Simulation summary

| formula | space group | case | theory | remark | result |
|---|---|---|---|---|---|
| α-Al2O3 | - | interstitial hydrogen paired with the aluminum vacancy, charge 0, spin 1, about C1 symmetry, nucleus: O with 4 Al at 1.86 to 2.05 Å, 4.7 Å from the atom with the most spin | r2SCAN on HSE06 geometries | the ground state is unsure | CQ(¹⁷O) 3.27 MHz; site spin magnetisation (Voronoi-cell integration) 0.144 electrons |
| α-quartz SiO2 | P3221 | C on Si's site next to interstitial H, charge 0, spin 1/2, about C1 symmetry, nucleus: O with 1 C at 1.33 Å and 1 Si at 1.60 Å, 1.33 Å from the atom with the most spin | r2SCAN on HSE06 geometries | this charge is never the stable one | CQ(¹⁷O) -10.2 MHz; site spin magnetisation (Voronoi-cell integration) 0.087 electrons |
| monoclinic HfO2 | - | oxygen vacancy paired with a substitutional titanium impurity at the hafnium site, charge +1, spin 1/2, on the O site with 3 Hf at a mean 2.08 Å, about C1 symmetry, nucleus: O with 1 Ti at 2.02 Å and 3 Hf at 2.14 to 2.23 Å, 2.02 Å from the atom with the most spin | r2SCAN on HSE06 geometries | - | CQ(¹⁷O) -0.78 MHz; site spin magnetisation (Voronoi-cell integration) 0.017 electrons |
| InGaZnO4 | P2/m | oxygen self-interstitial, Ga and Zn ordered in rows, charge +1, spin 1/2, about Cs symmetry, nucleus: O with 1 O at 1.31 Å, 1 Ga at 2.04 Å and 1 In at 2.31 Å, part of the defect and with the most spin | DFT-HSE06 | the state is in doubt; the sign means little, as η is near 1 | CQ(¹⁷O) -12.9 MHz; EFG asymmetry (Vxx − Vyy)/Vzz 0.91 |